First-principles data

cadmium metaniobate [C2/m] by MACE-MPA-0 (machine-learned potential) -> volume 14 Å³/atom